## ferroelectric orthorhombic HfO2, oxygen vacancy paired with magnesium at the hafnium position, charge -1, spin 1/2, on the O site with 3 Hf at a mean 2.10 Å, about C1 symmetry, nucleus: Hf with 7 O at 2.04 to 2.27 Å, 3.52 Å from the atom with the most spin
r²SCAN on HSE06 geometries results
remark: hardly checked against measurements for such a metal; the electron may be partly the host's own; the orbital term is left out, and may be large; the isotropic part lacks core polarization
isotropic hyperfine coupling constant of ¹⁷⁷Hf: 22.1 MHz
dipolar ¹⁷⁷Hf hyperfine coupling constant T (A∥ = a_iso + 2T): 0.58 MHz